Computed values

LAK on r2SCAN geometries run on amorphous indium gallium oxide with an atomic In:Ga ratio of 1:2, O atom (bonded to 1 In and 2 Ga at 1.83 to 2.18 Å) (the higher in coupling of 2 such), undefected host, quenched structure no. 8 (remark: such values missed their lab check; a learned potential made the glass) finished: ¹⁷O quadrupole coupling C_Q (eQV_zz/h) = 5.88 MHz
r2SCAN on HSE06 geometries run on wurtzite gallium nitride, Fe replacing Ga adjacent to Li replacing Ga, charge +1, spin 3, about Cs symmetry, nucleus: Fe with 4 N at 1.84 to 1.95 Å, part of the defect and with the most spin (remark: may be spin-contaminated) finished: Voronoi atomic spin population ρ = 3.492 electrons
rev-vdW-DF2 with HSE06 band edges run on ordered Ga0.75Al0.25P (space group P-43m), Fe replacing Al, ordered alloy, chemical potentials referenced to the elemental phases (remark: not checked against measurements) finished: ΔHf (EF = E_VBM + Eg/2) = 2.17 eV, ground-state defect charge for EF − EV = Eg/2 = -1 e
rev-vdW-DF2 run on single Y adatom on the bare anatase TiO2(101) surface (remark: the same calculation in r2SCAN+rVV10 missed its lab check on metal adatoms; the adatom is metastable, as it's lower once it enters or rearranges the surface) finished: adatom adsorption energy, E_ads = E(slab+atom) − E(slab) − E(atom) = -6.201 eV